Simulation summary

According to r2SCAN ΔSCF, a Zn atom (with a share of the trapped electrons; neighbours O at 1.94, 1.98 and 2.02 Å; nearest metal In at 2.80 Å; 2.51 Å from the defect) at interstitial H (charge -1; as a hydroxyl; nearest metals In at 2.3 Å, Zn at 2.4 Å, In at 2.5 Å, Zn at 2.5 Å and In at 2.7 Å) in amorphous In-Ga-Zn-O (In:Ga:Zn = 4:1:1) (remark: not checked against measurements; a learned potential made the glass; it may ionize in a larger cell; metals trap two of the electrons, and in HSE06 such forms are almost never as stable as charge +1; without the cell's charged background, about 0.2 eV higher per unit of positive charge) has a zinc 2p core-level binding energy minus its mean value in the film without defects of -0.40 eV.
According to r2SCAN ΔSCF, a Zn atom (with a share of the trapped electrons; neighbours O at 2.02, 2.04 and 2.05 Å; nearest metal In at 2.52 Å; 3.48 Å from the defect) at interstitial H (charge -1; as a hydroxyl; nearest metals Zn at 2.6 Å, Ga at 2.7 Å, In at 2.7 Å, Zn at 2.8 Å and Ga at 2.8 Å) in amorphous form of InGaZnO$_4$ (remark: not checked against measurements; a learned potential made the glass; metals trap two of the electrons, and in HSE06 such forms are almost never as stable as charge +1; without the cell's charged background, about 0.2 eV higher per unit of positive charge) has a zinc 2p core-level binding energy minus its mean value in the film without defects of 0.23 eV.
At the LAK ΔSCF on r2SCAN geometries level, a Zn atom (neighbours O at 1.95, 1.96, 2.00 and 2.12 Å; nearest metal Zn at 2.82 Å) in amorphous In-Zn-O with In:Zn = 1:1 (defect-free, melt-quenched sample 1) (remark: not checked against measurements; a learned potential made the glass) shows a zinc 2p core-level binding energy minus its mean value in the film without defects of 0.25 eV.
At the r2SCAN ΔSCF level, an Ir atom occupying a Zn lattice site in zinc oxide ZnO (charge +3, atom: Zn with 3 O at 1.90 Å, 5.3 Å from the defect) (remark: such values missed their lab check, which had only other elements) shows a binding-energy shift of the Zn 2p photoemission peak from its position in the defect-free material of 1.65 eV, a Zn 2p initial-state CLS vs. defect-free bulk of 1.83 eV and a final-state term of the Zn 2p CLS (referenced to the defect-free bulk) of -0.18 eV.
According to r2SCAN ΔSCF, a Zn atom (neighbours O at 1.85, 1.90 and 1.91 Å; nearest metal Zn at 3.04 Å; 2.46 Å from the defect) at an O vacancy (charge +2; the missing O was bonded to 2 In and 2 Zn; nearest metals In at 2.2 Å, Zn at 2.5 Å, Zn at 2.5 Å, In at 2.7 Å and In at 3.2 Å) in amorphous In-Zn oxide (In:Zn = 1:3) (remark: not checked against measurements; a learned potential made the glass; without the cell's charged background, about 0.2 eV higher per unit of positive charge) has a zinc 2p core-level binding energy minus its mean value in the film without defects of 0.59 eV.
According to HSE06 ΔSCF on r2SCAN geometries, a Zn atom (neighbours O at 1.88, 1.98 and 2.01 Å; H at 1.68 Å; nearest metal Zn at 2.88 Å; 1.68 Å from the defect) at an O vacancy holding two H (charge 0; as two H on metals; the missing O was bonded to 4 In; nearest metals In at 2.3 Å, In at 2.6 Å, In at 2.6 Å, In at 2.8 Å and Zn at 3.0 Å) in amorphous In-Zn-O with In:Zn = 1:2 (remark: not checked against measurements; a learned potential made the glass) has a zinc 2p core-level binding energy minus its mean value in the film without defects of -0.01 eV.
According to LAK ΔSCF on r2SCAN geometries, a random atom in amorphous In-Zn-O with In:Zn = 5:1 (no defects introduced) (remark: not checked against measurements; a learned potential made the glass) has a shift in Zn 2p core-electron binding energy (ΔCEBE) from the Zn average of the film without defects, minimum of 4 sites of -0.31 eV, a maximum ΔE$_B$(Zn 2p) over 4 sites, referenced to the mean for Zn in the defect-free film of 0.22 eV and a dispersion (1 s.d.) of zinc 2p core-level shifts among 4 sites of 0.24 eV.
At the HSE06 ΔSCF on r2SCAN geometries level, a Zn atom (with a share of the trapped electrons; neighbours O at 1.96, 1.98 and 2.01 Å; nearest metal Zn at 2.39 Å; 6.14 Å from the defect) at interstitial H (charge -1; as a hydroxyl; nearest metals Zn at 2.3 Å, Zn at 2.4 Å, Zn at 2.8 Å, Zn at 2.8 Å and In at 2.8 Å) in amorphous In-Ga-Zn-O (In:Ga:Zn = 5:1:6) (remark: not checked against measurements; a learned potential made the glass; it may ionize in a larger cell; metals trap two of the electrons, and in HSE06 such forms are almost never as stable as charge +1; includes a lasting rearrangement of the glass; without the cell's charged background, about 0.2 eV higher per unit of positive charge) shows a zinc 2p core-level binding energy minus its mean value in the film without defects of 0.02 eV.
According to LAK ΔSCF on r2SCAN geometries, a Zn atom (neighbours O at 1.83, 1.90 and 1.92 Å; nearest metal Zn at 2.83 Å; 2.49 Å from the defect) at an O vacancy (charge +2; the missing O was bonded to 2 In and 2 Zn; nearest metals Zn at 1.9 Å, In at 2.2 Å, In at 2.3 Å, Zn at 2.5 Å and In at 3.6 Å) in amorphous In-Ga-Zn-O (In:Ga:Zn = 3:1:2) (remark: not checked against measurements; a learned potential made the glass; without the cell's charged background, about 0.2 eV higher per unit of positive charge) has a zinc 2p core-level binding energy minus its mean value in the film without defects of 0.51 eV.
According to HSE06 ΔSCF, a Zn atom (bonded to 4 O at 1.96 to 2.02 Å; 2.2 Å from the defect's centre; 1.5 Å into the amorphous In3GaZn2O8 from the interface) at an O vacancy (charge +2; 1.6 Å into the amorphous In3GaZn2O8 from the interface) in a stack of amorphous HfO2 on amorphous In3GaZn2O8 (remark: atoms' shifts narrowly missed their lab check; one small model of the interface; includes a wider rearrangement of the stack) has a Zn 2p chemical shift from the average binding energy in the bulk-like region of the amorphous In$_3$GaZn$_2$O$_8$ in the absence of the defect of 0.84 eV.
According to HSE06 ΔSCF on r2SCAN geometries, a Zn atom (with a share of the trapped electrons; neighbours O at 1.97, 1.99 and 2.00 Å; nearest metal Zn at 2.61 Å; 2.11 Å from the defect) at an O vacancy (charge 0; the missing O was bonded to 4 Zn; nearest metals Zn at 1.4 Å, Zn at 1.7 Å, Zn at 2.1 Å, Zn at 2.5 Å and Zn at 3.6 Å) in amorphous In-Zn-O with In:Zn = 1:5 (remark: not checked against measurements; a learned potential made the glass) has a zinc 2p core-level binding energy minus its mean value in the film without defects of 0.25 eV.
At the LAK ΔSCF on r2SCAN geometries level, a Zn atom (with a share of the trapped electrons; neighbours O at 1.88, 2.03 and 2.26 Å; nearest metal Zn at 2.45 Å; 1.56 Å from the defect) at an O vacancy (charge 0; the missing O was bonded to 1 In and 3 Zn; nearest metals Zn at 1.5 Å, Zn at 1.6 Å, In at 2.0 Å, Zn at 3.1 Å and Ga at 3.6 Å) in amorphous In-Ga-Zn-O (In:Ga:Zn = 2:1:2) (remark: not checked against measurements; a learned potential made the glass) shows a zinc 2p core-level binding energy minus its mean value in the film without defects of -0.02 eV.
According to HSE06 ΔSCF on r2SCAN geometries, Zn on a lattice site adjacent to C on a lattice site in Si (charge -2, atom: Zn with 1 C at 2.17 Å and 3 Si at 2.41 to 2.42 Å, part of the defect) (remark: such values missed their lab check, which had only other elements; one k-point can split like atoms by about 0.3 eV) has a Zn 2p core-level binding energy shift relative to substitutional Zn on the Si site in charge state -2 of 0.17 eV.
At the LAK ΔSCF on r2SCAN geometries level, a Zn atom (with a share of the trapped electrons; neighbours O at 2.03, 2.03 and 2.04 Å; nearest metal Ga at 2.40 Å; 2.83 Å from the defect) at interstitial H (charge -1; as a hydroxyl; nearest metals Ga at 2.4 Å, Ga at 2.6 Å, Ga at 2.6 Å, Ga at 2.8 Å and Zn at 2.8 Å) in amorphous Ga-Zn oxide (Ga:Zn = 5:1) (remark: not checked against measurements; a learned potential made the glass; it may ionize in a larger cell; metals trap two of the electrons, and in HSE06 such forms are almost never as stable as charge +1; includes a lasting rearrangement of the glass; without the cell's charged background, about 0.2 eV higher per unit of positive charge) shows a zinc 2p core-level binding energy minus its mean value in the film without defects of -0.32 eV.
At the r2SCAN ΔSCF level, a Zn atom (neighbours O at 1.90, 1.97, 2.00 and 2.06 Å; nearest metal Zn at 3.18 Å; 2.22 Å from the defect) at interstitial H (charge +1; as a hydroxyl; nearest metals Zn at 2.2 Å, Zn at 2.6 Å, In at 2.6 Å, In at 2.7 Å and In at 2.8 Å) in amorphous In-Ga-Zn-O (In:Ga:Zn = 4:2:3) (remark: not checked against measurements; a learned potential made the glass; without the cell's charged background, about 0.2 eV higher per unit of positive charge) shows a zinc 2p core-level binding energy minus its mean value in the film without defects of 0.03 eV.
According to HSE06 ΔSCF on r2SCAN geometries, a Zn atom (neighbours O at 1.92, 1.96 and 1.97 Å; H at 1.72 Å; nearest metal In at 3.05 Å; 1.72 Å from the defect) at interstitial H (charge -1; as H on metal; nearest metals Zn at 1.7 Å, In at 1.8 Å, Zn at 3.0 Å, In at 3.2 Å and In at 3.3 Å) in amorphous In-Zn-O with In:Zn = 2:1 (remark: not checked against measurements; a learned potential made the glass; usually not the lowest form at this charge; without the cell's charged background, about 0.2 eV higher per unit of positive charge) has a zinc 2p core-level binding energy minus its mean value in the film without defects of 0.16 eV.